At the PBEsol on HSE06 geometries level, antisite N on the Al sublattice in 2H-aluminum nitride (charge +1, spin 1/2, about Cs symmetry, nucleus: N with 1 N at 1.44 Å and 3 Al at 1.98 to 2.11 Å, 1.44 Å from the atom with the most spin) shows a ¹⁴N Fermi contact hyperfine constant of 0.01 MHz, a ¹⁴N anisotropic hyperfine constant b (A∥ = a + 2b) of 3.64 MHz, a ¹⁴N NQCC of 5.56 MHz and an integrated spin magnetization in the atom's Voronoi volume of 0.066 electrons.
At the r2SCAN on HSE06 geometries level, interstitial Si in beta-Si3N4 (space group P63/m) (charge +3, spin 1/2, about Cs symmetry, nucleus: N with 3 Si at 1.76 to 1.80 Å, 2.29 Å from the atom with the most spin) (remark: in a test radical the isotropic part was over 25% off the all-electron value) shows a ¹⁴N Fermi contact hyperfine constant of 23.1 MHz and a ¹⁴N anisotropic hyperfine constant b (A∥ = a + 2b) of 6.85 MHz.
According to PBEsol on HSE06 geometries, N on O's site in α-quartz SiO2 (space group P3221) (charge +1, spin 1, about C1 symmetry, nucleus: N with 2 Si at 1.80 to 1.81 Å, part of the defect and with the most spin) (remark: HSE06, which gave the structure, may spread the hole too far) has a ¹⁴N Fermi contact hyperfine constant of 19.8 MHz, a ¹⁴N anisotropic hyperfine constant b (A∥ = a + 2b) of -19.2 MHz, a ¹⁴N NQCC of -3.64 MHz and an integrated spin magnetization in the atom's Voronoi volume of 1.576 electrons.
At the HSE level, a vacancy–H defect pair (V$_{\mathrm{O}}$–H$_{\mathrm{i}}$) in sinoite (disilicon dinitride oxide) (charge -2, spin 1/2, about C1 symmetry, nucleus: N with 3 Si at 1.68 to 1.89 Å, 1.89 Å from the atom with the most spin) shows a ¹⁴N Fermi contact hyperfine constant of 25.2 MHz, a ¹⁴N anisotropic hyperfine constant b (A∥ = a + 2b) of 1.84 MHz, a ¹⁴N NQCC of -2.02 MHz, a nuclear quadrupole coupling asymmetry η of 0.11, an integrated spin magnetization in the atom's Voronoi volume of 0.049 electrons and a PAW-sphere s spin population of the atom of 0.008 electrons.